DFT results

We ran DSH on orthorhombic CN (space group Pnnm) and found that its calculated max. energy gap near EF is 5.958 eV and its calculated gap between the highest occupied and lowest unoccupied levels is 5.958 eV.
We ran r2SCAN-L on Se substituting for S in a sheet of CoTeS (1 in 12) (remark: doubtful: it includes the strain energy of another functional's geometry) and found that its substitution energy is 0.08 eV.
We ran DFT (r2SCAN) on CrRh3 (space group P-6m2) and found that its DOS near EF (about ±0.2 eV) is 1.087 states/eV per atom and its ⟨vF⟩ is 3.631 10⁵ m/s.
When Sb substituting for Pb in a sheet of CaPb2O2Cl2 (1 in 10) is calculated with DFT-PBEsol, the total magnetic moment per cell is 1 μ_B and the maximum atom-resolved spin moment is 0.129 μ_B.
We ran DFT (r2SCAN) on monoclinic Li₃Al₂GaO₆ (space group C2/m) (remark: doubtful: it includes the strain energy of another functional's geometry) and found that its formation energy is -2.74 eV/atom.
We ran hybrid DFT (HSE06) on Cd_Au in monoclinic Sr₃Pt₇Au₂ (space group C2/m) (sublattice concentration 1/6) and found that its substitution energy is -0.28 eV.
We ran HSE06+D3(BJ) on P_Se (site 7 of 8) in trigonal HfZrSn₂Se₈ (space group P3m1) (sublattice concentration 1/32) and found that its calculated max. energy gap near EF is 0.854 eV and its calculated gap between the highest occupied and lowest unoccupied levels is 0.000 eV.
We ran hybrid DFT (HSE06) on the (110) surface of CoCuAl2 (space group Fm-3m) (6.1 Å film) and found that its electron work function is 4.79 eV.
When hexagonal La₅Sn₃Cl (space group P6₃/mcm) is calculated with BLYP, the DOS near EF (about ±0.4 eV) is 0.872 states/eV per atom.
We ran DFT (r2SCAN) on the (010) surface of TiNiCu2 (space group P21/m) (7.5 Å film) and found that its DOS near EF (about ±0.2 eV) is 0.691 states/eV per atom.
We ran DFT (r2SCAN) on the (10-11) surface of hexagonal RuIr₃ (space group P6₃/mmc) (9.6 Å thick) and found that its E_surf is 2.94 J/m^2.
When neutral Vac_Fr in trigonal FrCu₃S₂ (space group P-3m1) (cell size N_atoms = 36) is calculated with DFT (r2SCAN), the average nearest-neighbor outward relaxation at the defect site is 0.013 Å and the maximum host-atom displacement Δr_max is 0.024 Å.